First-principles data

gaseous GeF4(py), name: tetrafluoro(pyridine)germanium | ωB97M-V without VV10//ωB97X-D3(BJ) | dipole moment 8.85 D
the aqueous conversion of [Ce(H2O)8]³⁺ (square antiprismatic, doublet) to [Ce(H2O)7]³⁺ (capped octahedral, doublet), balanced by liquid water | ωB97M-V/SMD//B3LYP-D4 with no outer waters (remark: not checked against measurements) | standard Gibbs energy change at 25 °C 10.2 kJ/mol
sphalerite-structure GaN:Lu (33.3 at.% of cations), stress-free, Ga<sub>32</sub>Lu<sub>16</sub>N<sub>48</sub> SQS supercell, one configuration | GGA-PBEsol (remark: not checked against measurements) | lattice constant a 4.692 Å
reaction Ni(iPr-amd)2* → Ni(CH3CH(CH3)NC(CH3)NC(CH3)CH3)(iPr-amd)* + H* on Ni-terminated δ-Ni2Si(100) (axes b < a < c), iPr-amd: N,N'-diisopropylacetamidinate | rev-vdW-DF2 (remark: the barrier may be too low, as DFT didn't follow the whole path) | C-H distance in the transition state (breaking bond) 1.70 Å | magnitude of the transition state's imaginary frequency (rigid slab) 446 cm-1 | net Bader charge on the adsorbate in the transition state -0.16 e | zero-point correction to the forward barrier -0.17 eV
an extra Cd atom in hydrogenated amorphous silicon nitride (SiN:H) with 20% H, charge +2, mean over cells' lowest sites | r2SCAN meta-GGA (remark: the glass is a bond-switching model) | Bader charge of Cd 1.21 e | net spin moment 0 μB
a-SiO<sub>2</sub> with an OH site density of 4.1 sites/nm², reaction O-H* + MoO2Br2 → O-MoO2Br* + HBr at a full inhibitor layer of (dimethylamino)trimethylsilane (bound by SiMe3(NMe2) + H* → SiC3H9* + C2H7N; 2.8 per nm²), A = 1.45 nm², P = 10 Pa | transition-state theory on HSE06-D3(BJ)//r2SCAN+rVV10 (remark: not checked against measurements; one patch of a glass that a learned potential made; the slab has a lower form; with estimated vibrations) | Arrhenius activation energy of the reaction from the adsorbed state (400 °C) 1.27 eV | log10 of the rate constant of the reaction from the adsorbed state in s⁻¹ (400 °C) 2.4 | log10 of the reverse rate constant in s⁻¹ (400 °C) 5.9 | log10 of the reaction probability per collision (400 °C) -10.8
CsCl-type RuAl(110) carrying a lone H adsorbate in every surface cell, periodic surface cell of 101 Å² | LAK + Boltzmann transport (remark: the same calculation in r2SCAN missed its lab check on pure metals) | diffuseness 1 - p of electron scattering (share of drift momentum lost, 0 if specular) 0.466 | added resistivity times thickness per surface of a thick film (averaged over current directions) 5.10 μΩ cm nm | added resistivity times thickness per surface of a thick film (current along [001]) 0.81 μΩ cm nm | added resistivity times thickness per surface of a thick film (current along [1-10]) 9.40 μΩ cm nm | diffuse-scattering cross-section per defect 5.8 Å² | rise in resistivity times thickness over the clean surface's, scaled to one defect per nm² 0.64 μΩ cm nm
monoclinic HfO<sub>2</sub>, cobalt-for-hafnium substitution, total spin moment of 4 μB in the -1 charge state and 3 μB in the -2 charge state | HISS (remark: such values missed their lab check) | emission width at 0 K (electron capture at charge -1) 0.57 eV
bond scission of adsorbed N(CH<sub>3</sub>)<sub>2</sub> that gives CH<sub>3</sub>NCH<sub>2</sub>* and H* on copper (111) | RPBE//rev-vdW-DF2 | activation barrier from the adsorbed reactant 1.00 eV
Al substituting for Hf at the 180° domain wall on (110) in ferroelectric orthorhombic (Pca2_1) Hf<sub>0.5</sub>Zr<sub>0.5</sub>O<sub>2</sub>, with the tetragonal pattern reversed and the polar layers in register, cations ordered in planes that alternate along c, charge -1, defect at (0, 0, 0) of the non-polar parent's cell, one defect per 74 Å² of wall, wall moving with oxygen crossing the cation plane | LDA on r2SCAN+rVV10 geometries (remark: not checked against measurements; depends on the cell's width; uncorrected for its images' field, which can attract the wall) | barrier for the wall to step through the defect (easier direction) 0.198 eV | barrier for the wall to step through the defect (harder direction) 0.331 eV | highest overall climb for the wall to pass the defect (easier direction) 0.352 eV | highest overall climb for the wall to pass the defect (harder direction) 0.410 eV
Zn-Ta co-doped h-BN-like AlN (8.33% Zn, 4.17% Ta of cation sites), constrained to be planar, stress-free, Al<sub>42</sub>Zn<sub>4</sub>Ta<sub>2</sub>N<sub>48</sub> SQS supercell, one configuration | DFT-LDA (remark: not checked against measurements) | lattice constant a 3.298 Å | lattice constant c 4.170 Å
SiBrI<sub>2</sub> on Si-terminated Mo<sub>3</sub>Si(110) | RPBE//rev-vdW-DF2 (remark: the same calculation in rev-vdW-DF2 missed its lab check) | formation energy (against HBr(g), SiH4(g), HI(g) and H2(g)) -2.93 eV
regular Si-O bond near the interface of nitrided SiO2 on Si(001), 0.9 Å into the amorphous SiO2 from interface 1, total charge 0, reaction: among the atoms of Si-O + H2, a step that breaks H-H and forms Si-H and O-H | r2SCAN meta-GGA (remark: one path at one site in one model; a more direct path may be much lower; a higher saddle may be missing; not checked against measurements) | forward barrier 2.93 eV | reverse barrier 0.59 eV
clean (001) surface of C54-type TiSi<sub>2</sub>, reaction RuCpEt(CO)2 → Ru(C5H5)(CO)2* + Et* (RuCpEt(CO)2 = dicarbonyl(cyclopentadienyl)(ethyl)ruthenium), 1.57 nm² supercell | r2SCAN+rVV10 (remark: this method missed its lab check on barriers; a higher saddle may lie on the way; the slab has a lower form) | transition-state energy (relative to the separated reactants) -1.45 eV
surface reaction CCHCHCCHC_ads → CHCCHCHC_ads + C<sub>ads</sub> over Ru(10-11) | RPBE//rev-vdW-DF2 (remark: the barrier may be too low, as DFT didn't follow the whole path) | activation barrier from the adsorbed reactant 1.30 eV
Ni at the Pd site of monolayer PdS<sub>2</sub> in the pentagonal phase (free-standing) | HSE06 hybrid DFT (remark: such values missed their lab check) | transition level above valence band (0/-1) 2.29 eV | transition level below conduction band (0/-1) -0.10 eV | transition level relative to the vacuum level (0/-1) -3.91 eV
surface reaction IrCl<sub>2</sub>(ads) + H(ads) → IrCl(ads) + HCl(ads) on Si-terminated IrSi(011) (lattice parameters b < a < c) | rev-vdW-DF2 (remark: this method missed its lab check) | activation barrier from the separately adsorbed reactants 1.17 eV
P21/c ZrO<sub>2</sub> with 9.38% of the cations replaced by Ba, charge-balanced by O vacancies at 4.69% site concentration, stress-free, Zr<sub>29</sub>Ba<sub>3</sub>O<sub>61</sub> SQS supercell, one configuration | HSE06 on r2SCAN+rVV10 geometries (remark: not checked against measurements; the polar phase is strongly distorted) | highest filled level relative to the polar Pca21 phase's (aligned at the anions) 0.00 eV | lowest empty level relative to the polar Pca21 phase's (aligned at the anions) -0.12 eV
gaseous SiMe2(OH), name: hydroxodimethylsilicon | binary-encounter-Bethe (BEB) theory on Hartree-Fock orbitals with an ωB97M-V threshold (remark: not checked against measurements) | total electron-impact ionization cross section at 8 eV 0.140 Å² | total electron-impact ionization cross section at 10 eV 0.499 Å² | total electron-impact ionization cross section at 12 eV 0.825 Å² | total electron-impact ionization cross section at 15 eV 1.56 Å² | total electron-impact ionization cross section at 20 eV 3.92 Å² | total electron-impact ionization cross section at 30 eV 7.37 Å²
Nb on Zr's site in free-standing monolayer 1T-ZrSe2 | r2SCAN+rVV10 (remark: depends on the cell's size; such values missed their lab check) | transition level above valence band (-1/-2) 1.10 eV | transition level below conduction band (-1/-2) -0.26 eV | transition level relative to the vacuum level (-1/-2) -4.89 eV
outward diffusive transport of H at the mixed Co–Si termination of CoSi(100), from the preferred subsurface site in the top 2.15 Å to the preferred adsorption site, at 1.3 H atoms per nm² | BEEF-vdW on rescaled rev-vdW-DF2 geometries (remark: not checked against measurements) | overall barrier (without zero-point energy) 0.13 eV
bare Mo(110), C atom (in C2H6N; bonded to 3 H and N; one of 2 alike) of reacted Mo(NtBu)2(NMe2)2 (split into C10H24MoN3 (on Mo) and C2H6N (on Mo)), coverage 0.65 per nm² | r2SCAN+rVV10 (remark: other products may be lower) | bond length C-H 1.10 Å | bond length C-N 1.47 Å | height above the adsorbate-free surface's top heavy atom 2.8 Å
adsorbed Rh(CH<sub>2</sub>CHCH<sub>2</sub>)(CH<sub>2</sub>CHCH) on Rh(111) | r2SCAN+rVV10//rev-vdW-DF2 (remark: the same calculation in rev-vdW-DF2 missed its lab check; the slab's lower magnetic state isn't used) | formation energy (against Rh(s), CH4(g) and H2(g)) 5.28 eV
MeOH adsorbed on TiN(111), with a full layer of O in the places of the next N, and H on one O in three, coverage 1.08 per nm², intact | r2SCAN+rVV10 (remark: an idealized termination) | net Bader charge on the adsorbate 0.02 e | work function change on adsorption 0.01 eV
hexagonal La<sub>2</sub>O<sub>3</sub>, complex formed by an interstitial hydrogen atom and an interstitial hydrogen atom, global-minimum configuration found for each charge state | HSE06 hybrid DFT (remark: the pair may not be bound; not checked against measurements) | change in formation energy at a hydrostatic volume change of -1.5% (charge -2, Fermi level at the valence band top) 80 meV | change in formation energy at a hydrostatic volume change of +1.5% (charge -2, Fermi level at the valence band top) -88 meV | change in formation energy at -2% biaxial strain in the (001) plane (charge -2, Fermi level at the valence band top) 290 meV | change in formation energy at +2% biaxial strain in the (001) plane (charge -2, Fermi level at the valence band top) -473 meV | change in formation energy at -1% strain under uniaxial stress along [100] in the most favourable orientation (charge -2, Fermi level at the valence band top) -46 meV | change in formation energy at +1% strain under uniaxial stress along [100] in the most favourable orientation (charge -2, Fermi level at the valence band top) -68 meV
Si (Fd-3m, cubic), ordered Ga-for-Si substitution (1 per 16 Si sites), neutral Si<sub>15</sub>Ga supercell, space group F-43m, uniaxial tension along [111], all other stress components relaxed | r2SCAN meta-GGA | distance between the Si-Si neighbours that the load stretches most (at 0% tensile strain) 2.369 Å | distance between the Si-Si neighbours that the load stretches most (at 1% tensile strain) 2.380 Å | distance between the Si-Si neighbours that the load stretches most (at 2.5% tensile strain) 2.401 Å | distance between the Si-Si neighbours that the load stretches most (at 5% tensile strain) 2.440 Å | distance between the Si-Si neighbours that the load stretches most (at 7.5% tensile strain) 2.488 Å | distance between the Si-Si neighbours that the load stretches most (at 10% tensile strain) 2.545 Å
amorphous Al2O3 with 7.2 OH per nm², reaction GaCl3 → GaCl2* + Cl*, 1.11 nm² cell | optB88-vdW//r2SCAN+rVV10 (remark: not checked against measurements; one patch of a glass that a learned potential made; other bonds change too; the slab has a lower form) | reaction energy (from the separated reactants to the adsorbed products) -1.71 eV
hexagonal SrIn<sub>2</sub> intermetallic (P6<sub>3</sub>/mmc, hexagonal), structure optimized with r2SCAN | PBEsol + Boltzmann transport with a constant mean free path (remark: the same calculation in r2SCAN missed its lab check; the mean Hall coefficient's sign depends on the scattering that is assumed; may not be converged; so anisotropic that a polycrystal's value can lie far from the mean) | apparent carrier density from the size of the mean Hall coefficient at 295 K 0.200 ×10²² cm⁻³ | Hall mobility at 295 K per nm of mean free path 4.66 cm²/(V s)
gadolinium-doped tetragonal Hf<sub>0.5</sub>Zr<sub>0.5</sub>O<sub>2</sub> (space group P42/nmc) with Gd on 12.5% of its cation sites and compensating vacancies on 3.12% of its O sites, stress-free, Hf<sub>14</sub>Zr<sub>14</sub>Gd<sub>4</sub>O<sub>62</sub> SQS supercell, one configuration | r2SCAN+rVV10 (remark: not checked against measurements; the tetragonal cell is distorted, and is tetragonal only on average; nearer to cubic than to tetragonal) | Hill bulk modulus 217 GPa | Hill shear modulus 81 GPa
gas-phase dissociative ionization e⁻ + SiMe3(NH2) → SiMe3 + NH2⁺ + 2 e⁻ | ωB97M-V//ωB97X-D3(BJ) (remark: not checked against measurements) | thermochemical threshold energy at 0 K 15.83 eV
amorphous In-Ga-Zn oxide (In:Ga:Zn = 1:1:4), O atom (bonded to 1 In and 3 Zn at 1.88 to 2.13 Å), defect-free, quenched sample 4 | HSE06 on r2SCAN geometries (remark: such values missed their lab check; a learned potential made the glass) | quadrupole coupling C_Q of ¹⁷O -1.97 MHz
MoSi2-type Au<sub>2</sub>Al, structure optimized with r2SCAN | HSE06 + Boltzmann transport with a constant mean free path (remark: the same calculation in r2SCAN missed its lab check; the lattice has imaginary phonons at 295 K in one or more functionals) | apparent carrier density from the size of the mean Hall coefficient at 295 K 3.56 ×10²² cm⁻³ | Hall mobility at 295 K per nm of mean free path 1.58 cm²/(V s)